Ag4C4N4Te3S in Pm (+4.5% (001) biaxial strain) was studied in DFT (PBEsol), where its distance from silver to the furthest atom in its first coordination sphere equals 2.185 angstrom and its out-of-plane strain ε⊥ for the (001) orientation equals 1.513 %.